DFT results

Task: estimate the SevenNet-l3i5 (machine-learned potential) result for Sr3Ta2TiO9 in P-3m1 (-1.6% uniaxial strain along [11-20]).
Answer: volume 13.1 Å³ per atom

Task: estimate the DFT (PBEsol) result for Co3Pt2 in #164 (+0.75% (0001) biaxial strain).
Answer: lattice strain perpendicular to the (0001) planes -0.540 %

Task: estimate the DFT-LDA result for Nb6CuAsP in #174 (+2.4% (0001) biaxial strain).
Answer: N(E) within ~0.2 eV of EF 0.901 states/eV per atom

Q: What does MACE-MPA-0 (machine-learned potential) give for NbPdSi in Imma?
A: The isotropic shear modulus μ (Hill approximation) is 92.54 GPa, the Young's modulus (Voigt–Reuss–Hill average) is 245.9 GPa, the Poisson's ratio (Hill) is 0.329, the longitudinal sound speed in the polycrystalline material is 6.567 km/s, the vt (polycrystal) is 3.316 km/s and the Debye temperature from elastic wave velocities is 449.2 K.

Q: What does r²SCAN+SOC give for BaCdZn2 in #160?
A: The volume is 26.9 Å³ per atom.

Task: estimate the LAK result for VSn2O6 in #136 (remark: not the ground state).
Answer: direction-averaged hole mass mh (harmonic mean) 3.710 m0 and maximum site-projected spin moment 1.003 Bohr magnetons

Task: estimate the SG4 result for CuAl6Sb2 in #189.
Answer: computed band gap Eg 0.00 eV

Q: What does AM05 give for Y3AlO6 in #146 (at 3 GPa) (remark: doubtful)?
A: The direction-averaged hole mass mh (harmonic mean) is 2.093 m0.

Task: estimate the MACE-MPA-0 (machine-learned potential) result for ordered Sn0.5Si0.5O2 in #51.
Answer: volume 22.7 Å³ per atom

Q: What does HSE06 hybrid DFT give for NiAs-type IrSn in P63/mmc (at 6 GPa)?
A: The computed band gap Eg is 0.00 eV.

Q: What does HSEsol give for B31 nickel monosilicide ([001]–[100] shear strain: +3.6%)?
A: The N(E) within ~0.2 eV of EF is 0.185 states/eV per atom.

Task: estimate the DFT-LDA result for ScLaRu2O6 in #12.
Answer: N(E) within ~0.2 eV of EF 0.499 states/eV per atom